Computed values

## cubic Ga1 Ir1 Li1 V1 (F-43m)
r2SCAN results
average Li Bader charge: 0.83 e
average V Bader charge: 1.10 e
average Ir Bader charge: -2.04 e
average Ga Bader charge: 0.11 e

## Sc2ZrRh5Si2 (P4/mbm)
r2SCAN results
Re εr at 633 nm wavelength: 5.1
dielectric loss factor ε″ at 633 nm wavelength: 15

## monoclinic Ga8 Pd3 Y3 (C2/m)
r2SCAN results
unscreened plasma frequency: 3.30 eV
square root of the mean-square Fermi velocity: 4.94 ×10⁵ m/s
electrical resistivity times electron MFP: 24.1 ×10⁻¹⁶ Ω m²
plasma frequency along the direction where it is lowest: 2.51 eV
maximum plasma energy ħω_p: 4.27 eV
product of resistivity and electron mean free path along the most favourable axis: 14.9 ×10⁻¹⁶ Ω m²

## tetragonal B2 Rh5 Sc2 Sn1 (P4/mbm)
r2SCAN results
Im ε_inter at ħω = 0.5 eV: 45
Im ε_inter at ħω = 0.75 eV: 36
Im ε_inter at ħω = 1 eV: 30
Im ε_inter at ħω = 1.25 eV: 23
Im ε_inter at ħω = 1.5 eV: 22
Im ε_inter at ħω = 2 eV: 20

## tetragonal ordered Ga₀.₅Al₀.₅Sb (I-42d)
r2SCAN+rVV10 results
modulus of rigidity (G): 33.5 GPa
tensile modulus: 83.9 GPa
Poisson ratio (ν): 0.25
density: 4.90 g/cm3
bulk modulus: 56.8 GPa
universal anisotropy index (5G_V/GR + KV/KR − 6): 0.46

## CaMg6Ag6 (Immm)
r2SCAN results
electronic density of states at the Fermi level N(EF): 0.40 per eV per atom

## tetragonal B4 Ba5 O14 Te1 (P4/mnc)
r2SCAN results
modulus of rigidity (G): 33.8 GPa
tensile modulus: 88.5 GPa
Poisson ratio (ν): 0.31
density: 5.22 g/cm3
bulk modulus: 75.8 GPa
universal anisotropy index (5G_V/GR + KV/KR − 6): 0.35

## tetragonal La3 Zn1 (P4/mmm)
r2SCAN results
average La Bader charge: 0.43 e
average Zn Bader charge: -1.29 e